First-principles data

| crystal | symmetry | method | result |
|---|---|---|---|
| orthorhombic LaCoAl₄ | Pmma, #51 | r²SCAN | lightness in the CIE L*a*b* color space 80; a* (CIELAB colour) -1; yellowness (b*) 3; C* 3 |
| K2TlVSe4 | I-42m | r2SCAN+rVV10 | in-plane (ab) electron effective mass 1.7 m_0; electron mass parallel to the c-axis 1.1 m_0 |
| VSi | P213 | r²SCAN | interband ε_2 at 3 eV 14; interband ε_2 at 5 eV 9.9 |
| cubic HoCu₂In | Fm-3m, #225 | r²SCAN | interband ε_2 at 0.5 eV 16; interband ε_2 at 0.75 eV 18; interband ε_2 at 1 eV 27; interband ε_2 at 1.25 eV 23; interband ε_2 at 1.5 eV 19; interband ε_2 at 2 eV 16 |